Calculated properties

GaNbC₂ [P6₃mc, #186]; PBEsol; unit cell dimension a: 3.454 Å; length of lattice vector c: 10.28 Å; theoretical density: 5.836 g/cc; mean nearest-neighbour (NN) spacing: 2.023 Å; shortest Ga nearest-neighbour distance: 2.061 Å; maximum distance from Ga to its first-shell neighbors: 2.122 Å
LuNi2B2Ge [I4/mmm]; PBEsol; theoretical density: 8.512 g/cc; mean nearest-neighbour (NN) spacing: 2.140 Å; unit cell dimension a: 3.927 Å; length of lattice vector c: 9.780 Å